DFT results

Cd2Zn2SeTe3 (P-4m2), Bi_Te center (next to 4 Cd), 1 in 12 | r2SCAN+D4 (remark: doubtful) | total spin moment ms of the cell 0.333 μB | maximum local spin moment 0.103 μB
Ca3AsClBr2 (P4/mmm), As_Cl (q = 0) center, 28-atom cell | PBEsol (remark: doubtful: the moment doesn't fit the electron count, so bands are partly filled on this k-mesh) | total spin moment ms of the cell 1.852 μB | maximum local spin moment 0.862 μB